[HSE06 (partly with r2SCAN force constants) + T-matrix and Boltzmann transport] 3C-silicon carbide (F-43m), Be atom occupying a C lattice site, neutral, 2 unpaired electrons, 1e20 defects/cm³ (remark: the same calculation in r2SCAN missed its lab check; leaves out scattering by the defect's spin or reorientation; may not be converged in the phonon mesh; from a small supercell, whose images affect the defect strongly): κ_L reduction at 300 K = 67 %, increase in inverse thermal conductivity at 300 K = 3.8 m K/kW